Simulation summary

formula & case & theory & remark & result \\
\hline
gaseous MoCl3(OiPr) & name: trichloro(isopropoxo)molybdenum & r2SCAN-D4//ωB97X-D3(BJ) & not checked against measurements & IE_v 7.89 eV; adiabatic ionization potential 7.63 eV; VEA 1.14 eV; adiabatic electron affinity (AEA) 2.12 eV; VDE (anion) 2.88 eV \\
gaseous FeCpMe(CO) & name: carbonyl(cyclopentadienyl)(methyl)iron & B2GP-PLYP-D3(BJ)//ωB97X-D3(BJ) & not checked against measurements; spin-contaminated & IE_v 7.73 eV; VEA 0.18 eV; adiabatic electron affinity (AEA) 0.59 eV; VDE (anion) 0.55 eV \\